Computed values

Q: What does BEEF-vdW on rev-vdW-DF2 geometries give for an ordered monolayer of the carboxylic acid C5H10O2 (R-COOH → RCOO* + H*, R = butyl, H* on a surface anion) on unmodified HfO$_{2}$(-111) in the monoclinic phase (4.58 × 10¹⁴ molecules/cm², 2 per cell) (remark: this kind of calculation missed its lab check; such changes were mostly too negative)?
A: The change in work function on coating (the step in the vacuum level, with no band bending) is -1.43 eV.

Q: What does ωB97M-V//ωB97X-D3(BJ) give for the gas-phase dissociation WOCl4(OH2) → WCl4(OH2) + O (remark: not checked against measurements)?
A: The bond dissociation energy at 0 K is 5.71 eV.

Task: estimate the r2SCAN ΔSCF on r2SCAN+rVV10 geometries result for a surface Mo atom (bonded to 10 Mo, and to Cl of the adsorbate; level with the adsorbate-free surface's top heavy atom; one of 4 alike) beside reacted SiCl2 (split into Si (on Mo) and 2 × Cl (on Mo)) on adsorbate-free Mo (110) facet (θ = 0.89 nm⁻²) (remark: its lab check passed, but had no case like this; other products may be lower).
Answer: core-level Mo 3d5/2 binding energy (from the Fermi level, calibrated to one measured line) 227.73 eV, core-level Mo 3d5/2 binding-energy shift (relative to the substrate's own line) -0.16 eV, initial-state part of the Mo 3d5/2 shift (relative to the substrate's own line) -0.04 eV and final-state (screening) part of the Mo 3d5/2 shift (relative to the substrate's own line) -0.12 eV

Q: What does r²SCAN give for titanium-doped Hf$_{0.5}$Zr$_{0.5}$O$_{2}$ in the polar Pca2_1 phase, Ti on 6.25% of cation sites (-2% biaxially strained (111) film, disorder represented by a single Hf$_{15}$Zr$_{15}$Ti$_{2}$O$_{64}$ SQS, concerted polarization flip via Pbcm as the oxygens pass between cations from one side of their plane to the other) (remark: not checked against measurements)?
A: The switching barrier is 130.6 meV per formula unit, the energy of the reversed state relative to the start, with the dopants left in place is -2.5 meV per formula unit and the spontaneous polarization (half the charge switched along c) is 67.5 μC/cm².

Q: What does r2SCAN+rVV10 give for ZrO$_{2}$ in the tetragonal P42/nmc structure with Fe replacing 12.5% of the cations, charge-balanced by vacancies on 3.12% of the O sites (no applied stress, one SQS realization with cell contents Zr$_{28}$Fe$_{4}$O$_{62}$) (remark: the tetragonal cell is distorted, and is tetragonal only on average)?
A: The density is 5.872 g/cm³ and the effective polar phonon frequency is 278 cm-1.

Q: What does rev-vdW-DF2 give for I* on Si-terminated Mo$_{3}$Si(110) (* = surface-bound atom) (remark: this method missed its lab check on binding energies)?
A: The harmonic free energy of adsorption at 10 Pa (200 °C) is -1.58 eV, the harmonic free energy of adsorption at 10 Pa (300 °C) is -1.38 eV and the harmonic free energy of adsorption at 10 Pa (400 °C) is -1.18 eV.

Task: estimate the LAK with a full core hole on r2SCAN geometries result for an O atom (neighbours Zn at 1.93 Å (which has 4 O), Zn at 1.96 Å (2 O), Zn at 1.97 Å (5 O), In at 2.12 Å (5 O); 3.06 Å from the defect) at an O vacancy (charge 0; the missing O was bonded to 1 In and 3 Zn; nearest metals Zn at 1.4 Å, Zn at 1.8 Å, Zn at 1.9 Å, In at 2.3 Å and Zn at 3.0 Å) in amorphous In-Zn oxide (In:Zn = 1:1) (1 eV broadening, energy scale calibrated to ZnO's measured peak) (remark: such values missed their lab check; a learned potential made the glass).
Answer: onset of the O K-edge absorption (where the cross-section reaches 0.25 Mb) 532.18 eV, centroid of the O K-edge absorption (over 528 to 548 eV) 538.74 eV, peak energy of the O K-edge absorption (1st of 3 peaks) 534.2 eV, peak energy of the O K-edge absorption (2nd of 3 peaks) 536.3 eV and peak energy of the O K-edge absorption (3rd of 3 peaks) 545.3 eV

Q: What does B3LYP-D4/C-PCM give for the intermediate in the aqueous cleavage of the Si-Si bond of Si(GeH3)(SiH3)(OH)-SiH3 (a cluster model of SiGe) by water (3 further explicit waters, in pure water, direct path with no adduct; at this point: with the bond broken and a new group on the center)?
A: The Si-Si distance (bond to the leaving group) is 4.058 Å.

Q: What does PBE0-D3(BJ) give for gaseous Hf(OH) (remark: spin-orbit coupling is treated only roughly)?
A: The dipole moment is 1.02 D, the HOMO energy is -4.40 eV, the theoretical HOMO-LUMO gap is 3.01 eV, the zero-point energy is 30.4 kJ/mol, the standard entropy at 298 K is 265 J/(mol K) and the harmonic wavenumber of the strongest infrared band is 4003 cm-1.

Q: What does r2SCAN-D4//ωB97X-D3(BJ) give for the gas-phase dissociative ionization e⁻ + Ru(NH2) → Ru + NH2⁺ + 2 e⁻ (remark: not checked against measurements; an atom's spin-orbit lowering may be too small)?
A: The thermochemical threshold energy at 0 K is 13.77 eV.

Q: What does DLPNO-CCSD(T)/CBS//B3LYP-D4 plus ωB97M-V/SMD solvation give for the aqueous cleavage of the B-N bond of B(OH)2-NHBH2 (a cluster model of boron nitride) by HF (with 3 extra explicit water molecules and 1 M etchant, via an associative route) (remark: this method missed its lab check; in ωB97M-V/SMD it lies below a neighboring minimum, so is no barrier from that side)?
A: The Gibbs energy of the third transition state relative to the separated reactants (B-N breaks, 25 °C) is 42.0 kJ/mol.

Q: What does r2SCAN + Boltzmann transport with a constant mean free path give for ZrRhSn [P-62c, #190] (relaxed using the r2SCAN functional) (remark: this method missed its lab check; so anisotropic that a polycrystal's value can lie far from the mean)?
A: The apparent carrier density from the size of the mean Hall coefficient at 295 K is 0.493 ×10²² cm⁻³ and the Hall mobility at 295 K per nm of mean free path is 3.59 cm²/(V s).